transition-state theory on optB88-vdW//r2SCAN+rVV10 predicts that the reaction Si2Cl6 → Si(SiCl3)Cl2* + Cl* at a full inhibitor layer of butanethiol (bound by BuSH → C4H9S* + ½ H2; 5.6 per nm²) on bare TiN(100) slab (cell footprint 1.78 nm², gas pressure set to 10 Pa) (remark: not checked against measurements; from a constrained structure, not a true saddle; the final products' energy is unknown; the reference layer relaxed to a lower form; with estimated vibrations) has a log10 of the net rate per site in s⁻¹ at 250 °C, for this reaction in the absence of competing ones of -31.3, a log10 of the net rate per site in s⁻¹ at 400 °C, for this reaction in the absence of competing ones of -24.6 and a log10 of the net rate per site in s⁻¹ at 550 °C, for this reaction in the absence of competing ones of -20.3. transition-state theory on HSE06-D3(BJ)//r2SCAN+rVV10 gives the reaction O-H* + MoO2Cl2 → O-MoO2Cl* + HCl at a full inhibitor layer of aniline (bound by aniline + NH2* → C6H6N* + NH3; 3.8 per nm²), less one molecule per cell, on aminated m-HfO2(001) with 3.8 bridging NH2/nm² and 3.8 bridging OH/nm² (cell footprint 1.06 nm², gas pressure set to 10 Pa) (remark: not checked against measurements; from a constrained structure, not a true saddle; the slab has a lower form; the true top may be higher; with estimated vibrations) a log10 of the net rate per site in s⁻¹ at 250 °C, for this reaction in the absence of competing ones of -1.7, a log10 of the net rate per site in s⁻¹ at 400 °C, for this reaction in the absence of competing ones of -0.4 and a log10 of the net rate per site in s⁻¹ at 550 °C, for this reaction in the absence of competing ones of -0.4.